r2SCAN+rVV10 predicts that the (0001) surface of AlN, three quarters of its topmost aluminum atoms capped by NH2 and the remainder by NH3, after exchanging 6.0 NH2 per square nanometer for fluorine (lateral cell area of 1.00 nm²) (remark: the polar slab has an unscreened field) has a Bader charge state (average net charge) of newly added F attached to 1 Al of -0.90 e and a mean F-Al bond length for added F bonded to 1 Al of 1.694 angstrom.
r2SCAN+rVV10 gives initially bare amorphous HfO2, after adsorbing 5.0 HBr per nm² (1.20 nm² cell) (remark: a rebuilt layer, which a real surface needn't reach; one patch of a glass that a learned potential made) a Bader charge state (average net charge) of newly added Br attached to 1 Hf of -0.64 e and a mean Br-Hf bond length for added Br bonded to 1 Hf of 2.610 angstrom.
r2SCAN+rVV10 predicts that Br-covered Mo(110) at a coverage of 1.2 Br atoms/nm², starting from the clean surface (lateral cell area of 0.84 nm²) has a Bader charge state (average net charge) of newly added Br attached to 3 Mo of -0.56 e and a mean Br-Mo bond length for added Br bonded to 3 Mo of 2.686 angstrom.
r2SCAN+rVV10 predicts that initially bare Cu(111), after adsorbing 1.5 Br per nm² (0.66 nm² cell) has a mean Bader charge on adsorbed Br coordinated to 3 Cu at the fcc site of -0.45 e and an average distance between an added Br atom in an fcc hollow and its 3 bonded Cu neighbors of 2.490 angstrom.
r2SCAN+rVV10 predicts that initially clean TiN(100) after adsorption of 11.2 Br atoms per nm² (lateral cell area of 0.71 nm²) (remark: a rebuilt layer, which a real surface needn't reach) has a Bader charge state (average net charge) of newly added Br attached to 1 Ti of -0.46 e and a mean Br-Ti bond length for added Br bonded to 1 Ti of 2.359 angstrom.
r2SCAN+rVV10 predicts that HF-modified hydroxylated α-quartz SiO2(0001), starting from 9.7 geminal silanols per nm² and adsorbing 0.7 HF per nm² (lateral cell area of 1.44 nm²) has a Bader charge state (average net charge) of newly added F attached to 1 Si of -0.87 e and a mean F-Si bond length for added F bonded to 1 Si of 1.578 angstrom.
r2SCAN+rVV10 predicts that a rearranged form of amorphous InGaZnO4 with OH, after adsorbing 3.4 HF per nm² (1.16 nm² cell) (remark: a rebuilt layer, which a real surface needn't reach; one patch of a glass that a learned potential made) has a Bader charge state (average net charge) of newly added H attached to 1 O of 0.65 e and a mean H-O bond length for added H bonded to 1 O of 1.002 angstrom.
r2SCAN+rVV10 predicts that hydroxylated wz-ZnO(0001) with a bridging OH density of 5.6 nm⁻², after 5.5 nm⁻² of the OH were replaced by Br (lateral cell area of 1.08 nm²) (remark: the polar slab has an unscreened field) has a Bader charge state (average net charge) of newly added Br attached to 2 Zn of -0.55 e and a mean Br-Zn bond length for added Br bonded to 2 Zn of 2.518 angstrom.
r2SCAN+rVV10 predicts that Cl-covered Pt(111) at a coverage of 1.2 Cl atoms/nm², starting from the clean surface (lateral cell area of 0.80 nm²) (remark: r2SCAN+rVV10's magnetism here may be an artefact) has a mean Bader charge on adsorbed Cl coordinated to 3 Pt at the fcc site of -0.31 e and an average distance between an added Cl atom in an fcc hollow and its 3 bonded Pt neighbors of 2.465 angstrom.
r2SCAN+rVV10 gives H-covered Ni(111) at a coverage of 19.2 H atoms/nm², starting from the clean surface (lateral cell area of 0.62 nm²) a mean Bader charge on adsorbed H coordinated to 3 Ni at the fcc site of -0.23 e and an average distance between an added H atom in an fcc hollow and its 3 bonded Ni neighbors of 1.657 angstrom.
r2SCAN+rVV10 predicts that a rearranged form of bare β-Ga2O3(010), after replacing 5.1 O per nm² by 2 F each (1.37 nm² cell) (remark: a rebuilt layer, which a real surface needn't reach) has a Bader charge state (average net charge) of newly added F attached to 2 Ga of -0.74 e and a mean F-Ga bond length for added F bonded to 2 Ga of 1.904 angstrom.
r2SCAN+rVV10 predicts that HF/a-Al2O3 (coverage 5.4 nm⁻², clean starting surface) (lateral cell area of 1.11 nm²) (remark: a rebuilt layer, which a real surface needn't reach; one patch of a glass that a learned potential made; the slab may be too thin) has a Bader charge state (average net charge) of newly added F attached to 2 Al of -0.92 e and a mean F-Al bond length for added F bonded to 2 Al of 1.955 angstrom.
r2SCAN+rVV10 predicts that a MoS2 nanosheet one layer thick, carrying 2.9 Cl adatoms per square nanometre (lateral cell area of 1.40 nm²) (remark: a rebuilt layer, which a real surface needn't reach; this coverage is unstable against its neighbours, or a lower structure was missed) has a Bader charge state (average net charge) of newly added Cl attached to 1 Mo of -0.46 e and a mean Cl-Mo bond length for added Cl bonded to 1 Mo of 2.275 angstrom.
r2SCAN+rVV10 gives Si3N4(0001) (β phase, starting termination 6.0 F/nm² and 6.0 NH/nm², then N → 3 F at 2.0 sites/nm²) (lateral cell area of 1.50 nm²) (remark: a rebuilt layer, which a real surface needn't reach) a Bader charge state (average net charge) of newly added F attached to 1 Si of -0.86 e and a mean F-Si bond length for added F bonded to 1 Si of 1.576 angstrom.
r2SCAN+rVV10 predicts that Si0.5Ge0.5(100)-(2×1), one H per dimer atom, with 1.6 H per nm² then replaced by F (lateral cell area of 1.23 nm²) (remark: one random arrangement of the alloy) has a Bader charge state (average net charge) of newly added F attached to 1 Si of -0.88 e and a mean F-Si bond length for added F bonded to 1 Si of 1.610 angstrom.
r2SCAN+rVV10 gives HF-adsorbed anatase TiO2(101) (7.8 HF/nm², initially bare) (lateral cell area of 1.16 nm²) (remark: a rebuilt layer, which a real surface needn't reach) a Bader charge state (average net charge) of newly added F attached to 1 Ti of -0.67 e and a mean F-Ti bond length for added F bonded to 1 Ti of 1.828 angstrom.